r²SCAN + spin-orbit coupling gives Ir7Sc4Ge6 (Im-3m) (cell and coordinates from the r²SCAN meta-GGA) a product ρλ of resistivity and mean free path (constant mean free path) of 25.6 ×10⁻¹⁶ Ω m².

DD-RSH-CAM gives Mg substituting for Li (Mg_{Li}) in ferroelectric lithium metatantalate (R3c) (remark: a further charge may be stable; this method missed its lab check) a highest stable charge of 1 e and a lowest stable charge of 0.00 e.